Relaxed structures from a DFT study of EtSH adsorbed on bare tetragonal W2N(001), of the β-Mo2N type

They can include metastable forms and reference structures, such as a clean host or a free molecule. Learned potentials proposed many of the starting structures, and made any amorphous part.

A slab (C2H6N32SW64), relaxed in r2SCAN+rVV10 with the first 48 atoms held:
105
Lattice="12.1025 0 0 0 12.1025 0 0 0 27" pbc="T T F"
W 3.026 0 5
W 9.077 0 5
W 0 3.026 5
W 6.051 3.026 5
W 3.026 6.051 5
W 9.077 6.051 5
W 0 9.077 5
W 6.051 9.077 5
N 4.538 1.513 5.143
N 10.59 1.513 5.143
N 1.513 4.538 5.143
N 7.564 4.538 5.143
N 4.538 7.564 5.143
N 10.59 7.564 5.143
N 1.513 10.59 5.143
N 7.564 10.59 5.143
W 0 0 5.286
W 6.051 0 5.286
W 3.026 3.026 5.286
W 9.077 3.026 5.286
W 0 6.051 5.286
W 6.051 6.051 5.286
W 3.026 9.077 5.286
W 9.077 9.077 5.286
W 1.513 1.513 6.96
W 7.564 1.513 6.96
W 4.538 4.538 6.96
W 10.59 4.538 6.96
W 1.513 7.564 6.96
W 7.564 7.564 6.96
W 4.538 10.59 6.96
W 10.59 10.59 6.96
N 3.026 0 7.103
N 9.077 0 7.103
N 0 3.026 7.103
N 6.051 3.026 7.103
N 3.026 6.051 7.103
N 9.077 6.051 7.103
N 0 9.077 7.103
N 6.051 9.077 7.103
W 4.538 1.513 7.246
W 10.59 1.513 7.246
W 1.513 4.538 7.246
W 7.564 4.538 7.246
W 4.538 7.564 7.246
W 10.59 7.564 7.246
W 1.513 10.59 7.246
W 7.564 10.59 7.246
N 1.508 1.508 9.036
W 0.013 0.011 9.095
W 6.047 0 9.138
N 7.563 1.513 9.074
W 9.083 3.022 9.145
N 4.524 4.529 9.081
N 10.595 4.538 9.076
W 0.004 6.045 9.145
W 6.047 6.049 9.146
N 1.512 7.561 9.076
N 7.567 7.568 9.083
W 3.023 9.083 9.148
N 4.535 10.593 9.079
N 10.6 10.599 9.074
W 2.994 3.001 9.156
W 9.087 9.088 9.152
W 9.077 0 9.341
W 6.053 3.029 9.34
W 3.035 6.061 9.341
W 9.073 6.05 9.342
W 0.002 9.081 9.341
W 6.05 9.074 9.344
W 3.022 0.009 9.358
W 0.002 3.023 9.354
W 4.571 1.517 10.983
W 10.601 1.492 10.985
W 7.564 4.541 10.982
W 1.519 4.558 10.982
W 4.542 7.562 10.982
W 10.595 7.553 10.979
W 1.493 10.598 10.983
W 7.552 10.597 10.979
W 7.578 1.52 11.08
W 10.575 4.524 11.08
W 4.581 4.568 11.085
W 1.523 7.595 11.081
W 7.565 7.561 11.086
W 10.527 10.535 11.084
W 4.521 10.588 11.084
W 1.54 1.562 11.151
N 12.085 12.079 11.235
N 3.074 3.06 11.328
N 12.099 6.059 11.34
N 6.056 12.101 11.345
N 9.075 3.023 11.356
N 6.066 6.067 11.374
N 3.031 9.081 11.365
N 9.05 9.052 11.381
H 1.26 4.422 13.24
S 1.431 1.328 13.598
H 2.697 1.399 14.069
H 11.869 2.824 14.34
H 2.609 4.017 14.326
C 1.523 4.085 14.261
C 0.834 2.779 14.566
H 1.171 4.879 14.923
H 0.954 2.495 15.613

A slab (C2H6N32SW64), relaxed in r2SCAN+rVV10 with the first 48 atoms held:
105
Lattice="12.1025 0 0 0 12.1025 0 0 0 27" pbc="T T F"
W 3.026 0 5
W 9.077 0 5
W 0 3.026 5
W 6.051 3.026 5
W 3.026 6.051 5
W 9.077 6.051 5
W 0 9.077 5
W 6.051 9.077 5
N 4.538 1.513 5.143
N 10.59 1.513 5.143
N 1.513 4.538 5.143
N 7.564 4.538 5.143
N 4.538 7.564 5.143
N 10.59 7.564 5.143
N 1.513 10.59 5.143
N 7.564 10.59 5.143
W 0 0 5.286
W 6.051 0 5.286
W 3.026 3.026 5.286
W 9.077 3.026 5.286
W 0 6.051 5.286
W 6.051 6.051 5.286
W 3.026 9.077 5.286
W 9.077 9.077 5.286
W 1.513 1.513 6.96
W 7.564 1.513 6.96
W 4.538 4.538 6.96
W 10.59 4.538 6.96
W 1.513 7.564 6.96
W 7.564 7.564 6.96
W 4.538 10.59 6.96
W 10.59 10.59 6.96
N 3.026 0 7.103
N 9.077 0 7.103
N 0 3.026 7.103
N 6.051 3.026 7.103
N 3.026 6.051 7.103
N 9.077 6.051 7.103
N 0 9.077 7.103
N 6.051 9.077 7.103
W 4.538 1.513 7.246
W 10.59 1.513 7.246
W 1.513 4.538 7.246
W 7.564 4.538 7.246
W 4.538 7.564 7.246
W 10.59 7.564 7.246
W 1.513 10.59 7.246
W 7.564 10.59 7.246
N 4.533 10.584 9.036
N 1.516 1.509 9.079
N 7.554 1.498 9.082
W 3.026 3.021 9.138
W 9.075 3.021 9.146
N 4.539 4.537 9.074
N 10.594 4.541 9.083
W 6.048 6.057 9.145
N 1.522 7.575 9.073
N 7.563 7.569 9.076
W 3.035 9.089 9.093
W 9.071 9.08 9.144
N 10.586 10.588 9.076
W 0.006 12.1 9.148
W 0.012 6.062 9.152
W 6.027 12.071 9.158
W 9.086 0.009 9.341
W 6.055 3.028 9.34
W 12.099 3.023 9.345
W 9.075 6.047 9.342
W 3.026 6.051 9.341
W 0.004 9.079 9.341
W 6.049 9.079 9.354
W 3.035 12.098 9.358
W 4.542 1.546 10.983
W 10.587 1.517 10.982
W 1.52 4.526 10.979
W 7.567 4.538 10.982
W 4.517 7.576 10.984
W 10.578 7.569 10.978
W 1.521 10.569 10.983
W 7.584 10.595 10.982
W 1.512 1.495 11.084
W 7.592 1.555 11.085
W 10.587 4.539 11.087
W 4.546 4.554 11.08
W 1.457 7.501 11.084
W 7.549 7.549 11.08
W 10.62 10.6 11.081
N 3.003 9.061 11.232
W 4.59 10.62 11.151
N 6.087 0.05 11.331
N 3.024 3.031 11.344
N 9.085 9.074 11.34
N 0.004 0.006 11.365
N 9.092 3.041 11.374
N 12.077 6.024 11.382
N 6.049 6.05 11.356
H 7.434 10.332 13.249
S 4.347 10.512 13.596
H 4.431 11.777 14.068
H 5.824 8.829 14.33
C 7.101 10.576 14.275
H 7.045 11.661 14.366
C 5.788 9.895 14.567
H 7.891 10.201 14.93
H 5.5 10.006 15.614

A slab (C2H6N32SW64), relaxed in r2SCAN+rVV10 with the first 48 atoms held:
105
Lattice="12.1025 0 0 0 12.1025 0 0 0 27" pbc="T T F"
W 3.026 0 5
W 9.077 0 5
W 0 3.026 5
W 6.051 3.026 5
W 3.026 6.051 5
W 9.077 6.051 5
W 0 9.077 5
W 6.051 9.077 5
N 4.538 1.513 5.143
N 10.59 1.513 5.143
N 1.513 4.538 5.143
N 7.564 4.538 5.143
N 4.538 7.564 5.143
N 10.59 7.564 5.143
N 1.513 10.59 5.143
N 7.564 10.59 5.143
W 0 0 5.286
W 6.051 0 5.286
W 3.026 3.026 5.286
W 9.077 3.026 5.286
W 0 6.051 5.286
W 6.051 6.051 5.286
W 3.026 9.077 5.286
W 9.077 9.077 5.286
W 1.513 1.513 6.96
W 7.564 1.513 6.96
W 4.538 4.538 6.96
W 10.59 4.538 6.96
W 1.513 7.564 6.96
W 7.564 7.564 6.96
W 4.538 10.59 6.96
W 10.59 10.59 6.96
N 3.026 0 7.103
N 9.077 0 7.103
N 0 3.026 7.103
N 6.051 3.026 7.103
N 3.026 6.051 7.103
N 9.077 6.051 7.103
N 0 9.077 7.103
N 6.051 9.077 7.103
W 4.538 1.513 7.246
W 10.59 1.513 7.246
W 1.513 4.538 7.246
W 7.564 4.538 7.246
W 4.538 7.564 7.246
W 10.59 7.564 7.246
W 1.513 10.59 7.246
W 7.564 10.59 7.246
N 4.54 10.592 9.031
N 1.516 1.512 9.075
N 7.554 1.505 9.078
W 3.029 3.022 9.142
W 9.069 3.018 9.15
N 4.539 4.54 9.076
N 10.59 4.54 9.084
W 6.048 6.058 9.146
N 1.525 7.576 9.078
N 7.561 7.568 9.078
W 3.049 9.098 9.13
W 9.072 9.078 9.14
N 10.59 10.59 9.075
W 0.006 12.098 9.145
W 6.03 12.082 9.126
W 0.008 6.058 9.151
W 9.076 0 9.341
W 6.052 3.027 9.342
W 12.1 3.027 9.343
W 9.076 6.049 9.344
W 3.025 6.053 9.343
W 0.002 9.077 9.341
W 6.043 9.08 9.358
W 3.027 12.099 9.356
W 4.558 1.532 10.981
W 10.596 1.512 10.982
W 1.517 4.532 10.98
W 7.565 4.543 10.982
W 4.527 7.561 10.989
W 10.583 7.569 10.978
W 1.509 10.573 10.984
W 7.586 10.605 10.981
W 1.508 1.511 11.077
W 7.601 1.548 11.086
W 4.538 4.539 11.082
W 10.587 4.538 11.087
W 1.459 7.517 11.085
W 7.552 7.565 11.084
W 4.527 10.59 11.148
W 10.59 10.591 11.082
N 6.07 0.016 11.287
N 2.992 9.04 11.289
N 9.076 9.074 11.349
N 3.024 3.022 11.354
N 9.091 3.039 11.373
N 6.05 6.048 11.356
N 12.08 6.028 11.379
N 0 12.101 11.355
S 4.531 10.49 13.617
H 2.105 0.044 13.651
H 4.53 0.796 13.753
H 5.837 10.52 13.959
C 4.127 0.012 14.406
C 2.635 0.151 14.605
H 2.403 1.141 15.004
H 2.252 11.5 15.293
H 4.666 0.035 15.354

A slab (C2H6N32SW64), relaxed in r2SCAN+rVV10 with the first 48 atoms held:
105
Lattice="12.1025 0 0 0 12.1025 0 0 0 27" pbc="T T F"
W 3.026 0 5
W 9.077 0 5
W 0 3.026 5
W 6.051 3.026 5
W 3.026 6.051 5
W 9.077 6.051 5
W 0 9.077 5
W 6.051 9.077 5
N 4.538 1.513 5.143
N 10.59 1.513 5.143
N 1.513 4.538 5.143
N 7.564 4.538 5.143
N 4.538 7.564 5.143
N 10.59 7.564 5.143
N 1.513 10.59 5.143
N 7.564 10.59 5.143
W 0 0 5.286
W 6.051 0 5.286
W 3.026 3.026 5.286
W 9.077 3.026 5.286
W 0 6.051 5.286
W 6.051 6.051 5.286
W 3.026 9.077 5.286
W 9.077 9.077 5.286
W 1.513 1.513 6.96
W 7.564 1.513 6.96
W 4.538 4.538 6.96
W 10.59 4.538 6.96
W 1.513 7.564 6.96
W 7.564 7.564 6.96
W 4.538 10.59 6.96
W 10.59 10.59 6.96
N 3.026 0 7.103
N 9.077 0 7.103
N 0 3.026 7.103
N 6.051 3.026 7.103
N 3.026 6.051 7.103
N 9.077 6.051 7.103
N 0 9.077 7.103
N 6.051 9.077 7.103
W 4.538 1.513 7.246
W 10.59 1.513 7.246
W 1.513 4.538 7.246
W 7.564 4.538 7.246
W 4.538 7.564 7.246
W 10.59 7.564 7.246
W 1.513 10.59 7.246
W 7.564 10.59 7.246
N 4.54 10.591 9.029
N 1.514 1.509 9.077
N 7.553 1.501 9.076
W 3.029 3.02 9.145
N 4.539 4.539 9.075
N 10.587 4.536 9.083
W 0.006 6.058 9.148
W 6.051 6.056 9.139
N 1.522 7.575 9.08
N 7.561 7.567 9.079
W 3.05 9.102 9.138
W 9.07 9.08 9.147
N 10.589 10.59 9.076
W 0.004 12.101 9.142
W 6.034 12.084 9.116
W 9.068 3.016 9.152
W 9.074 -0.001 9.342
W 0 3.03 9.343
W 6.05 3.024 9.342
W 3.024 6.051 9.341
W 9.08 6.052 9.344
W 12.101 9.076 9.342
W 6.047 9.084 9.357
W 3.031 12.1 9.356
W 4.555 1.508 10.988
W 10.6 1.508 10.979
W 1.512 4.536 10.982
W 7.558 4.548 10.978
W 4.528 7.535 10.982
W 10.588 7.562 10.981
W 1.488 10.576 10.982
W 7.561 10.606 10.988
W 1.524 1.521 11.081
W 7.615 1.569 11.085
W 4.534 4.531 11.081
W 10.59 4.54 11.086
W 1.481 7.529 11.087
W 7.566 7.578 11.084
W 4.518 10.578 11.146
W 10.58 10.586 11.082
N 0.001 0.003 11.348
N 6.078 0.026 11.268
N 6.053 6.05 11.347
N 3.002 9.048 11.305
N 3.028 3.027 11.355
N 9.101 3.05 11.38
N 12.089 6.038 11.372
N 9.078 9.078 11.358
S 4.608 10.632 13.611
H 2.232 10.305 13.756
H 4.67 9.342 14.016
H 2.735 11.969 14.088
C 2.938 10.923 14.325
C 2.882 10.632 15.81
H 3.097 9.582 16.016
H 1.883 10.849 16.19
H 3.599 11.243 16.36

A slab (C2H6N32SW64), relaxed in r2SCAN+rVV10 with the first 48 atoms held:
105
Lattice="12.1025 0 0 0 12.1025 0 0 0 27" pbc="T T F"
W 3.026 0 5
W 9.077 0 5
W 0 3.026 5
W 6.051 3.026 5
W 3.026 6.051 5
W 9.077 6.051 5
W 0 9.077 5
W 6.051 9.077 5
N 4.538 1.513 5.143
N 10.59 1.513 5.143
N 1.513 4.538 5.143
N 7.564 4.538 5.143
N 4.538 7.564 5.143
N 10.59 7.564 5.143
N 1.513 10.59 5.143
N 7.564 10.59 5.143
W 0 0 5.286
W 6.051 0 5.286
W 3.026 3.026 5.286
W 9.077 3.026 5.286
W 0 6.051 5.286
W 6.051 6.051 5.286
W 3.026 9.077 5.286
W 9.077 9.077 5.286
W 1.513 1.513 6.96
W 7.564 1.513 6.96
W 4.538 4.538 6.96
W 10.59 4.538 6.96
W 1.513 7.564 6.96
W 7.564 7.564 6.96
W 4.538 10.59 6.96
W 10.59 10.59 6.96
N 3.026 0 7.103
N 9.077 0 7.103
N 0 3.026 7.103
N 6.051 3.026 7.103
N 3.026 6.051 7.103
N 9.077 6.051 7.103
N 0 9.077 7.103
N 6.051 9.077 7.103
W 4.538 1.513 7.246
W 10.59 1.513 7.246
W 1.513 4.538 7.246
W 7.564 4.538 7.246
W 4.538 7.564 7.246
W 10.59 7.564 7.246
W 1.513 10.59 7.246
W 7.564 10.59 7.246
N 1.489 1.51 9.071
N 7.553 1.507 9.079
W 2.998 3.011 9.148
W 9.078 3.033 9.144
N 4.533 4.528 9.079
N 10.593 4.546 9.085
W 6.059 6.054 9.143
N 1.512 7.57 9.066
N 7.572 7.569 9.085
W 3.018 9.072 9.076
N 4.536 10.568 9.069
N 10.597 10.589 9.066
W 6.037 12.077 9.144
W 12.097 12.094 9.062
W 0.002 6.061 9.151
W 9.087 9.079 9.153
W 3.032 0.006 9.286
W 9.079 0 9.336
W 6.076 3.05 9.344
W 3.026 6.054 9.337
W 12.039 9.014 9.325
W 0.013 3.021 9.353
W 9.068 6.042 9.353
W 6.043 9.089 9.355
W 1.538 10.62 10.944
W 10.607 1.488 10.973
W 4.617 1.585 11.022
W 1.527 4.537 10.993
W 7.571 4.547 10.974
W 4.517 7.579 10.975
W 10.581 7.552 10.992
W 7.563 10.608 10.992
W 1.679 1.462 11.117
W 7.648 1.515 11.075
W 10.601 4.495 11.087
W 4.539 4.618 11.075
W 1.454 7.502 11.075
W 7.522 7.574 11.088
W 10.513 10.524 11.076
W 4.479 10.737 11.111
N 12.063 0.008 11.182
N 3.035 9.039 11.209
N 6.113 0.017 11.323
N 3.049 3.093 11.331
N 9.08 3.043 11.384
N 12.065 6.023 11.383
N 6.066 6.053 11.384
N 9.044 9.034 11.388
H 4.806 1.77 12.736
S 2.642 11.768 12.768
H 0.103 10.964 14.12
H 0.361 0.585 14.417
C 2.152 11.485 14.534
C 0.665 11.683 14.721
H 2.471 10.467 14.763
H 2.746 0.086 15.121
H 0.394 11.544 15.77

A slab (C2H6N32SW64), relaxed in r2SCAN+rVV10 with the first 48 atoms held:
105
Lattice="12.1025 0 0 0 12.1025 0 0 0 27" pbc="T T F"
W 3.026 0 5
W 9.077 0 5
W 0 3.026 5
W 6.051 3.026 5
W 3.026 6.051 5
W 9.077 6.051 5
W 0 9.077 5
W 6.051 9.077 5
N 4.538 1.513 5.143
N 10.59 1.513 5.143
N 1.513 4.538 5.143
N 7.564 4.538 5.143
N 4.538 7.564 5.143
N 10.59 7.564 5.143
N 1.513 10.59 5.143
N 7.564 10.59 5.143
W 0 0 5.286
W 6.051 0 5.286
W 3.026 3.026 5.286
W 9.077 3.026 5.286
W 0 6.051 5.286
W 6.051 6.051 5.286
W 3.026 9.077 5.286
W 9.077 9.077 5.286
W 1.513 1.513 6.96
W 7.564 1.513 6.96
W 4.538 4.538 6.96
W 10.59 4.538 6.96
W 1.513 7.564 6.96
W 7.564 7.564 6.96
W 4.538 10.59 6.96
W 10.59 10.59 6.96
N 3.026 0 7.103
N 9.077 0 7.103
N 0 3.026 7.103
N 6.051 3.026 7.103
N 3.026 6.051 7.103
N 9.077 6.051 7.103
N 0 9.077 7.103
N 6.051 9.077 7.103
W 4.538 1.513 7.246
W 10.59 1.513 7.246
W 1.513 4.538 7.246
W 7.564 4.538 7.246
W 4.538 7.564 7.246
W 10.59 7.564 7.246
W 1.513 10.59 7.246
W 7.564 10.59 7.246
W 12.098 0.004 9.145
N 1.525 1.522 9.081
N 7.563 1.509 9.078
W 3.037 3.045 9.14
W 9.084 3.02 9.146
N 4.559 4.535 9.059
N 10.599 4.544 9.084
W 6.047 6.057 9.101
N 1.511 7.58 9.063
N 7.558 7.561 9.072
W 3.03 9.075 9.107
N 4.535 10.586 9.065
N 10.587 10.589 9.083
W 6.055 12.089 9.135
W 0.01 6.064 9.15
W 9.072 9.07 9.15
W 6.055 3.04 9.347
W 12.093 3.017 9.342
W 3.002 6.035 9.29
W 9.076 6.05 9.346
W 6.102 9.123 9.328
W 3.013 12.091 9.345
W 9.079 12.1 9.348
W 0.006 9.071 9.351
W 4.533 1.511 11.04
W 10.59 1.511 10.983
W 1.492 4.523 10.967
W 7.563 4.556 10.975
W 4.498 7.528 10.973
W 10.592 7.555 10.996
W 1.522 10.583 10.975
W 7.57 10.597 10.99
W 1.461 1.47 11.081
W 7.568 1.534 11.077
W 10.53 4.509 11.088
W 4.403 4.616 11.095
W 1.566 7.454 11.102
W 7.618 7.612 11.081
W 4.596 10.604 11.068
W 10.617 10.577 11.086
N 6.095 6.041 11.243
N 2.978 3.002 11.306
N 12.057 6.027 11.337
N 3.011 9.121 11.261
N 6.097 12.097 11.337
N 9.068 3.001 11.387
N 9.104 9.101 11.381
N 12.079 12.091 11.387
H 4.511 1.504 12.773
S 3.286 6.273 12.757
H 5.829 6.851 14.189
H 5.456 5.138 14.423
C 3.743 6.447 14.554
C 5.211 6.151 14.756
H 3.479 7.471 14.82
H 3.098 5.756 15.097
H 5.471 6.236 15.813

A slab (C2H6N32SW64), relaxed in r2SCAN+rVV10 with the first 48 atoms held:
105
Lattice="12.1025 0 0 0 12.1025 0 0 0 27" pbc="T T F"
W 3.026 0 5
W 9.077 0 5
W 0 3.026 5
W 6.051 3.026 5
W 3.026 6.051 5
W 9.077 6.051 5
W 0 9.077 5
W 6.051 9.077 5
N 4.538 1.513 5.143
N 10.59 1.513 5.143
N 1.513 4.538 5.143
N 7.564 4.538 5.143
N 4.538 7.564 5.143
N 10.59 7.564 5.143
N 1.513 10.59 5.143
N 7.564 10.59 5.143
W 0 0 5.286
W 6.051 0 5.286
W 3.026 3.026 5.286
W 9.077 3.026 5.286
W 0 6.051 5.286
W 6.051 6.051 5.286
W 3.026 9.077 5.286
W 9.077 9.077 5.286
W 1.513 1.513 6.96
W 7.564 1.513 6.96
W 4.538 4.538 6.96
W 10.59 4.538 6.96
W 1.513 7.564 6.96
W 7.564 7.564 6.96
W 4.538 10.59 6.96
W 10.59 10.59 6.96
N 3.026 0 7.103
N 9.077 0 7.103
N 0 3.026 7.103
N 6.051 3.026 7.103
N 3.026 6.051 7.103
N 9.077 6.051 7.103
N 0 9.077 7.103
N 6.051 9.077 7.103
W 4.538 1.513 7.246
W 10.59 1.513 7.246
W 1.513 4.538 7.246
W 7.564 4.538 7.246
W 4.538 7.564 7.246
W 10.59 7.564 7.246
W 1.513 10.59 7.246
W 7.564 10.59 7.246
N 1.52 1.512 9.067
N 7.562 1.489 9.07
W 3.021 3.017 9.067
W 9.062 3 9.146
N 4.515 4.536 9.071
N 10.579 4.532 9.079
W 6.024 6.036 9.147
W 0.002 6.059 9.143
N 1.516 7.572 9.085
N 7.559 7.553 9.079
W 9.084 9.079 9.143
N 4.538 10.596 9.066
N 10.598 10.594 9.085
W 6.043 12.098 9.073
W 0.01 0.002 9.153
W 3.027 9.087 9.152
W 0.004 3.026 9.336
W 6.058 3.031 9.284
W 9.102 6.076 9.344
W 6.052 9.08 9.337
W 2.963 12.04 9.326
W 9.07 0.012 9.354
W 3.038 6.045 9.353
W 12.093 9.068 9.352
W 4.565 1.541 10.946
W 10.589 1.53 10.992
W 1.531 4.514 10.974
W 7.642 4.614 11.024
W 4.554 7.562 10.993
W 10.597 7.572 10.974
W 1.502 10.578 10.991
W 7.542 10.606 10.975
W 1.44 1.448 11.076
W 7.509 1.67 11.112
W 4.705 4.484 11.116
W 10.674 4.54 11.075
W 1.524 7.521 11.087
W 7.566 7.646 11.075
W 4.477 10.523 11.075
W 10.548 10.6 11.087
N 2.987 3.034 11.19
N 6.062 12.064 11.202
N 9.143 3.045 11.326
N 6.074 6.119 11.329
N 0.004 6.068 11.384
N 2.987 9.047 11.384
N 9.093 9.08 11.384
N 12.071 12.061 11.387
H 7.836 4.806 12.737
S 5.694 2.688 12.754
H 3.206 1.949 14.221
C 5.286 2.418 14.54
H 3.522 3.665 14.511
H 5.592 1.393 14.755
C 3.815 2.651 14.797
H 5.924 3.108 15.095
H 3.59 2.515 15.858

A slab (C2H6N32SW64), relaxed in rev-vdW-DF2 with the first 48 atoms held:
105
Lattice="12.1522 0 0 0 12.1522 0 0 0 27.1107" pbc="T T F"
W 3.038 0 5.021
W 9.114 0 5.021
W 0 3.038 5.021
W 6.076 3.038 5.021
W 3.038 6.076 5.021
W 9.114 6.076 5.021
W 0 9.114 5.021
W 6.076 9.114 5.021
N 4.557 1.519 5.164
N 10.633 1.519 5.164
N 1.519 4.557 5.164
N 7.595 4.557 5.164
N 4.557 7.595 5.164
N 10.633 7.595 5.164
N 1.519 10.633 5.164
N 7.595 10.633 5.164
W 0 0 5.308
W 6.076 0 5.308
W 3.038 3.038 5.308
W 9.114 3.038 5.308
W 0 6.076 5.308
W 6.076 6.076 5.308
W 3.038 9.114 5.308
W 9.114 9.114 5.308
W 1.519 1.519 6.989
W 7.595 1.519 6.989
W 4.557 4.557 6.989
W 10.633 4.557 6.989
W 1.519 7.595 6.989
W 7.595 7.595 6.989
W 4.557 10.633 6.989
W 10.633 10.633 6.989
N 3.038 0 7.132
N 9.114 0 7.132
N 0 3.038 7.132
N 6.076 3.038 7.132
N 3.038 6.076 7.132
N 9.114 6.076 7.132
N 0 9.114 7.132
N 6.076 9.114 7.132
W 4.557 1.519 7.276
W 10.633 1.519 7.276
W 1.519 4.557 7.276
W 7.595 4.557 7.276
W 4.557 7.595 7.276
W 10.633 7.595 7.276
W 1.519 10.633 7.276
W 7.595 10.633 7.276
N 1.523 1.515 9.123
N 7.588 1.509 9.122
N 4.557 4.557 9.117
N 10.635 4.558 9.124
N 1.525 7.603 9.117
N 7.593 7.599 9.121
N 4.555 10.631 9.077
N 10.632 10.632 9.119
W 3.038 3.034 9.179
W 9.111 3.034 9.185
W 0.008 6.083 9.189
W 6.073 6.08 9.184
W 3.049 9.128 9.153
W 9.109 9.117 9.185
W 6.056 12.128 9.19
W 0.006 12.15 9.186
W 9.12 0.006 9.384
W -0.001 3.038 9.388
W 6.077 3.039 9.384
W 3.037 6.075 9.385
W 9.114 6.074 9.386
W 0.003 9.116 9.386
W 6.073 9.116 9.396
W 3.046 12.146 9.4
W 4.562 1.544 11.045
W 10.633 1.521 11.043
W 1.523 4.549 11.043
W 7.597 4.559 11.044
W 4.542 7.598 11.046
W 10.625 7.597 11.042
W 1.52 10.62 11.046
W 7.612 10.641 11.041
W 1.52 1.507 11.139
W 7.622 1.554 11.138
W 4.561 4.565 11.135
W 10.632 4.558 11.139
W 1.476 7.546 11.137
W 7.585 7.587 11.136
W 10.65 10.639 11.135
W 4.588 10.645 11.2
N 3.013 9.095 11.303
N 0.001 0.003 11.4
N 6.101 0.036 11.363
N 3.036 3.042 11.387
N 9.127 3.051 11.41
N 6.074 6.074 11.394
N 12.134 6.057 11.417
N 9.118 9.112 11.388
H 7.41 10.664 13.414
S 4.348 10.528 13.664
H 4.497 11.796 14.142
H 5.883 8.808 14.184
C 7.077 10.605 14.475
C 5.79 9.824 14.599
H 6.977 11.639 14.837
H 7.891 10.11 15.025
H 5.454 9.748 15.644

A slab (C2H6N32SW64), relaxed in vdW-DF2 with the first 48 atoms held:
105
Lattice="12.4571 0 0 0 12.4571 0 0 0 27.7911" pbc="T T F"
W 3.115 0 5.146
W 9.343 0 5.146
W 0 3.115 5.146
W 6.228 3.115 5.146
W 3.115 6.228 5.146
W 9.343 6.228 5.146
W 0 9.343 5.146
W 6.228 9.343 5.146
N 4.671 1.557 5.294
N 10.9 1.557 5.294
N 1.557 4.671 5.294
N 7.786 4.671 5.294
N 4.671 7.786 5.294
N 10.9 7.786 5.294
N 1.557 10.9 5.294
N 7.786 10.9 5.294
W 0 0 5.441
W 6.228 0 5.441
W 3.115 3.115 5.441
W 9.343 3.115 5.441
W 0 6.228 5.441
W 6.228 6.228 5.441
W 3.115 9.343 5.441
W 9.343 9.343 5.441
W 1.557 1.557 7.164
W 7.786 1.557 7.164
W 4.671 4.671 7.164
W 10.9 4.671 7.164
W 1.557 7.786 7.164
W 7.786 7.786 7.164
W 4.671 10.9 7.164
W 10.9 10.9 7.164
N 3.115 0 7.311
N 9.343 0 7.311
N 0 3.115 7.311
N 6.228 3.115 7.311
N 3.115 6.228 7.311
N 9.343 6.228 7.311
N 0 9.343 7.311
N 6.228 9.343 7.311
W 4.671 1.557 7.458
W 10.9 1.557 7.458
W 1.557 4.671 7.458
W 7.786 4.671 7.458
W 4.671 7.786 7.458
W 10.9 7.786 7.458
W 1.557 10.9 7.458
W 7.786 10.9 7.458
W 3.11 3.103 9.341
W 3.104 9.335 9.273
W 9.334 9.339 9.347
W 0.003 0.005 9.416
N 7.779 1.55 9.365
N 1.562 1.55 9.363
W 9.349 3.12 9.366
N 4.658 4.66 9.359
N 10.901 4.671 9.362
W 0.007 6.235 9.421
W 6.231 6.229 9.415
N 1.566 7.796 9.36
N 7.78 7.789 9.36
N 4.653 10.883 9.352
N 10.887 10.887 9.36
W 6.211 12.438 9.446
W 3.154 0.013 9.697
W 9.366 0.017 9.671
W 0.008 3.121 9.679
W 6.239 3.132 9.672
W 3.109 6.223 9.676
W 9.346 6.234 9.676
W 12.455 9.343 9.675
W 6.238 9.372 9.69
W 10.844 1.616 11.332
W 4.616 1.653 11.337
W 1.625 4.609 11.334
W 7.845 4.616 11.332
W 4.594 7.858 11.312
W 10.835 7.853 11.331
W 1.624 10.823 11.309
W 7.877 10.847 11.326
W 1.489 1.47 11.443
W 7.767 1.544 11.435
W 10.96 4.736 11.44
W 4.774 4.794 11.439
W 1.432 7.659 11.444
W 7.697 7.711 11.439
W 11.026 11.006 11.439
N 3.109 9.342 11.478
W 4.829 11.037 11.514
N 3.124 3.134 11.581
N 9.363 3.133 11.647
N 9.36 9.355 11.584
N 6.305 0.084 11.73
N 0.019 0.022 11.756
N 6.247 6.244 11.753
N 12.425 6.199 11.756
S 4.443 10.84 14.033
H 7.556 11.087 14.065
H 4.504 12.097 14.546
H 6.03 9.167 14.674
C 5.865 10.164 15.086
C 7.136 11.007 15.075
H 6.953 12.02 15.442
H 7.897 10.542 15.708
H 5.448 10.066 16.089
